Simulation summary

Li2RhAl (space group F-43m); PET-OMAD-S (machine-learned potential) (remark: without LO-TO splitting); highest zone-center phonon 442 cm⁻¹
ZrVGe<sub>2</sub> (space group P4/mmm, tetragonal); SevenNet-l3i5 (machine-learned potential) (remark: without LO-TO splitting); highest zone-center phonon 290 cm⁻¹